DFT results

compound	symmetry	system	method	remark	result
Mn2CoSi	F-43m	-	PET-OMat-S (machine-learned potential)	doubtful: the cell is unstable against strain in DFT	longitudinal wave speed c_L in a polycrystal 7.051 km/s; polycrystalline transverse sound velocity 3.960 km/s; Debye temperature (elastic) 587.3 K
KAuCdS2	P2/c	uniaxial strain ε = +0.5% along [100]	r2SCANh	-	computed band gap E_g 2.9 eV
HfO2	Pbcn	-	HSE06 hybrid DFT	doubtful	hole effective mass (harmonic mean over directions) 3.276 m_e
NbAg3	P4/nmm	uniaxial strain ε = -1.5% along [001]	r2SCAN meta-GGA	-	cell parameter a 2.843 Å; lattice parameter c 17.15 Å; ρ_calc 9.984 g/cc; mean nearest-neighbour distance 2.843 Å; shortest Nb–neighbor distance in the first coordination shell 2.843 Å; longest center-to-vertex distance in the Nb coordination polyhedron 3.020 Å
Mg3Y3RhCuZn	P-62c	-	MACE-MPA-0 (machine-learned potential)	-	ΔE_f -0.4 eV/atom
PbCdSe2	I-42d	-	DFT (PBEsol)	doubtful: the cell is unstable against strain in DFT	elastic stiffness constant C11 50.13 GPa; elastic stiffness constant C12 41.22 GPa; elastic stiffness constant C13 39.00 GPa; elastic stiffness constant C33 40.04 GPa; elastic stiffness constant C44 0.17 GPa
KVSe2O8	C2/m	at the lattice parameters of KVS2O8	DFT (PBEsol)	-	magnetization M 0.2 μB per atom
ordered In0.25Ga0.75P	P3m1	biaxial ε_∥ = -2%, (10-10) plane	rev-vdW-DF2	-	atomic volume 21 Å3/atom
ScCuS2O8	C2/m	-	HSE06 hybrid DFT	-	strong-absorption onset (α = 10 μm⁻¹) 7.223 eV; reflectivity at 589 nm 5.654 %; real refractive index (589 nm) 1.624; Im(ñ) at 589 nm 0.000; real refractive index (193 nm) 1.793; Im(ñ) at 193 nm 0.103
Rb2CaH4	I4/mmm	-	DFT (PBEsol)	-	hole effective mass (harmonic mean over directions) 1.365 m_e
LaPtPb2Si	I4mm	uniaxial strain ε = +2.4% along [110]	r2SCAN meta-GGA	-	atomic volume 25 Å3/atom
H2CoO2	P-3m1	-	HSE06 hybrid DFT	doubtful: the run may have ended in a false, metastable or unconverged electronic or spin state	computed band gap E_g 0.0 eV
tetragonal perovskite potassium trifluoromanganate	I4/mcm	uniaxial strain ε = -3% along [001]	DFT (PBEsol)	not the ground state	average strain perpendicular to the loading direction 1.096 %
Si2H8N2	P21/c	at 2 GPa	HSE06+D3	-	computed smallest valence-to-conduction band gap at the same k-point 4.041 eV
FeSn2C6P6	P-31m	-	rVV10	-	incompressibility 26 GPa
Co5CuAl4	P4/mmm	-	DFT-LDA	-	DOS near E_F (about ±0.2 eV) 0.741 states/eV per atom